Calculated properties

compound; symmetry; system; functional; maximum atomic moment m_max within PBEsol+U+V [μB]
NaNi3O6; C2/m; element: Ni; PBEsol+U+V (U and V by linear response); 1.02